Computed values

BaAu2Ga2 (space group I4/mmm), Ag substituting for Au, 1 in 10 by PBEsol => electronic density of states near the Fermi level (within about 0.4 eV) 0.533 states/eV per atom
Ir₃PtGe₄ (space group Pm), neutral Ge interstitial, calculated in a cell of 32 atoms by MS-PBEl => electronic density of states near the Fermi level (within about 0.4 eV) 0.197 states/eV per atom
CaRh₃GaGe (space group P6̄m2) by HSEsol => electronic density of states near the Fermi level (within about 0.4 eV) 0.337 states/eV per atom
Ba₂ScP₂ (space group C2/c), As replacing P, 1 in every 12 substituted by PBEsol => electronic density of states near the Fermi level (within about 0.4 eV) 0.590 states/eV per atom